Calculated properties

Crystal; Space group; Theory; Formation energy [eV/atom]
NbMoGe₂Si₂; F222, #22; r2SCAN; -0.25